formula & space group & functional & remark & result \\
\hline
orthorhombic Ca₂N₂PdPt & Pmmm, no. 47 & SevenNet-l3i5 (machine-learned potential) & - & lowest zone-centre optic mode frequency (negative when imaginary) 69.35 cm^-1 \\
monoclinic AgAsCl₆Cs & C2, no. 5 & r2SCAN+SOC & doubtful: the average over energy may be far from the value at the Fermi level itself, and can even change the other way & electronic DOS in a window of about ±0.2 eV centered on the Fermi energy 0.579 states/eV per atom \\